Q: What does DFT (r2SCAN) give for orthorhombic Ca7GeN6 (space group #60)?
A: The average Ca Bader charge is 1.41 e, the average Ge Bader charge is 1.80 e and the average N Bader charge is -1.94 e.

Q: What does r²SCAN+rVV10 give for triclinic C20H14N4O4 (space group #2)?
A: The average C Bader charge is 0.12 e, the average H Bader charge is 0.10 e, the average O Bader charge is -0.50 e and the average N Bader charge is -0.47 e.

Q: What does DFT (r2SCAN) give for Mg3Ni6Ga2 (space group Im-3m)?
A: The average Mg Bader charge is 1.48 e, the average Ni Bader charge is -0.66 e and the average Ga Bader charge is -0.24 e.

Q: What does r²SCAN+U give for orthorhombic Co3La4O10 (space group #42)?
A: The average La Bader charge is 2.14 e, the average Co Bader charge is 1.49 e and the average O Bader charge is -1.30 e.

Task: estimate the DFT (r2SCAN) result for PtAsSe (space group P213).
Answer: average Pt Bader charge -0.17 e, average As Bader charge 0.39 e and average Se Bader charge -0.22 e

Task: estimate the r²SCAN+U result for cubic Np3PbRb4O12 (space group #229).
Answer: average Rb Bader charge 0.86 e, average Pb Bader charge 1.50 e, average Np Bader charge 2.82 e and average O Bader charge -1.12 e

Task: estimate the DFT (r2SCAN) result for orthorhombic K3BS3O12 (space group #73).
Answer: average K Bader charge 0.91 e, average B Bader charge 2.46 e, average S Bader charge 4.04 e and average O Bader charge -1.44 e

Task: estimate the DFT (r2SCAN) result for cubic Mn4MoHf (space group #216).
Answer: average Hf Bader charge 1.37 e, average Mo Bader charge -0.30 e and average Mn Bader charge -0.27 e

Q: What does DFT (r2SCAN) give for TaNb4Au (space group P2/m)?
A: The average Ta Bader charge is 0.05 e, the average Nb Bader charge is 0.28 e and the average Au Bader charge is -1.16 e.

Task: estimate the r²SCAN+rVV10 result for C18H19NO2 (space group P-1).
Answer: average C Bader charge 0.16 e, average H Bader charge 0.04 e, average O Bader charge -1.20 e and average N Bader charge -1.26 e

Q: What does DFT (r2SCAN) give for hexagonal GaRu3Sc3Ge2 (space group #189)?
A: The average Sc Bader charge is 1.58 e, the average Ru Bader charge is -0.91 e, the average Ga Bader charge is -0.02 e and the average Ge Bader charge is -1.00 e.

Q: What does r²SCAN+U give for rhombohedral Fe3O8 (space group #166)?
A: The average Fe Bader charge is 1.90 e and the average O Bader charge is -0.71 e.

Q: What does DFT (r2SCAN) give for Mg2ZnIn2 (space group Amm2)?
A: The average Mg Bader charge is 1.47 e, the average Zn Bader charge is -0.77 e and the average In Bader charge is -1.08 e.

Q: What does DFT (r2SCAN) give for Eu2Zn(BO3)2 (space group C2/m)?
A: The average Eu Bader charge is 1.61 e, the average Zn Bader charge is 1.41 e, the average B Bader charge is 2.39 e and the average O Bader charge is -1.57 e.

Task: estimate the r²SCAN+rVV10 result for orthorhombic InAgTeSe (space group #24).
Answer: average Ag Bader charge 0.24 e, average In Bader charge 0.98 e, average Te Bader charge -0.48 e and average Se Bader charge -0.74 e

Q: What does r²SCAN+rVV10 give for orthorhombic Bi5ZnK6 (space group #59)?
A: The average K Bader charge is 0.75 e, the average Zn Bader charge is -0.02 e and the average Bi Bader charge is -0.89 e.

Task: estimate the DFT (r2SCAN) result for tetragonal Al2Mg9Sr (space group #141).
Answer: average Sr Bader charge 1.30 e and average Al Bader charge -4.04 e

Q: What does r²SCAN+rVV10 give for orthorhombic Ba2GeSbSe5 (space group #36)?
A: The average Ba Bader charge is 1.46 e, the average Ge Bader charge is 0.79 e, the average Sb Bader charge is 1.00 e and the average Se Bader charge is -0.94 e.

Task: estimate the r²SCAN+rVV10 result for rhombohedral bismuth antimonide (space group #166).
Answer: average Bi Bader charge 0.08 e and average Sb Bader charge -0.08 e

Task: estimate the DFT (r2SCAN) result for triclinic SrAsO3 (space group #1).
Answer: average Sr Bader charge 1.68 e, average As Bader charge 2.24 e and average O Bader charge -1.31 e

Task: estimate the DFT (r2SCAN) result for monoclinic Al2Pd8Mn (space group #12).
Answer: average Mn Bader charge 0.95 e, average Pd Bader charge -0.60 e and average Al Bader charge 1.94 e

Q: What does DFT (r2SCAN) give for tetragonal InRuCa2N (space group #123)?
A: The average Ca Bader charge is 1.35 e, the average Ru Bader charge is -0.30 e, the average In Bader charge is -0.95 e and the average N Bader charge is -1.44 e.

Q: What does DFT (r2SCAN) give for cubic Zn4RhCa (space group #216)?
A: The average Ca Bader charge is 1.31 e, the average Rh Bader charge is -0.83 e and the average Zn Bader charge is -0.12 e.

Q: What does DFT (r2SCAN) give for rhombohedral Zn3PdCa2 (space group #166)?
A: The average Ca Bader charge is 1.31 e, the average Pd Bader charge is -1.16 e and the average Zn Bader charge is -0.49 e.

Task: estimate the DFT (r2SCAN) result for Ni3Rh3Ga2 (space group Pmmm).
Answer: average Ni Bader charge 0.11 e, average Rh Bader charge -0.51 e and average Ga Bader charge 0.60 e

Task: estimate the r²SCAN+U+rVV10 result for rhombohedral NiMgBr4 (space group #166).
Answer: average Mg Bader charge 1.71 e, average Ni Bader charge 1.02 e and average Br Bader charge -0.68 e

Q: What does r²SCAN+U give for Mn3TeO6 (space group R-3)?
A: The average Mn Bader charge is 1.56 e, the average Te Bader charge is 3.40 e and the average O Bader charge is -1.35 e.

Q: What does r²SCAN+U give for triclinic MnK4O4 (space group #2)?
A: The average K Bader charge is 0.82 e, the average Mn Bader charge is 1.80 e and the average O Bader charge is -1.27 e.

Task: estimate the DFT (r2SCAN) result for Li3Pd (space group Fm-3m).
Answer: average Li Bader charge 0.84 e and average Pd Bader charge -2.52 e

Q: What does DFT (r2SCAN) give for orthorhombic Sn7Ag5Ba (space group #44)?
A: The average Ba Bader charge is 1.21 e, the average Ag Bader charge is -0.21 e and the average Sn Bader charge is -0.03 e.

Q: What does DFT (r2SCAN) give for tetragonal Zn3AuRh2 (space group #123)?
A: The average Rh Bader charge is -0.50 e, the average Au Bader charge is -0.55 e and the average Zn Bader charge is 0.51 e.

Q: What does r²SCAN+rVV10 give for Rb3Sc3TiSe8 (space group R-3m)?
A: The average Rb Bader charge is 0.80 e, the average Sc Bader charge is 1.81 e, the average Ti Bader charge is 1.79 e and the average Se Bader charge is -1.20 e.